First-principles data

Formula & Symmetry & System & Theory & Energy of formation [eV per atom] \\
\hline
ZnTiF6 & R-3 & no spin & r²SCAN & -3.29 \\
TiCuSn & P63mc & - & PBE & -0.22 \\